Q: What does PET-MAD corrected by r2SCAN, by classical dynamics give for SrCs3H5 (space group P4/mmm) (element: H, temperature: 600, vacancies: 2)?
A: The log10 of the H tracer diffusion coefficient (or its upper bound) at 600 K with 2% H vacancies, from MD with a DFT-corrected potential is -6.35 cm²/s, the log H-ion conductivity (or upper bound) at 600 K with 2% H vacancies is -1.69 log₁₀ of S/cm and the Arrhenius barrier E_act for H diffusion at a vacancy fraction of 2% on H sites, by MD with a DFT-corrected force field is 0.35 eV.

Task: estimate the PET-MAD corrected by r2SCAN, by classical dynamics result for NaBaH3 (space group R-3c) (element: H, temperature: 600, vacancies: 2).
Answer: log10 of the H tracer diffusion coefficient (or its upper bound) at 600 K with 2% H vacancies, from MD with a DFT-corrected potential -5.37 cm²/s and log H-ion conductivity (or upper bound) at 600 K with 2% H vacancies -0.16 log₁₀ of S/cm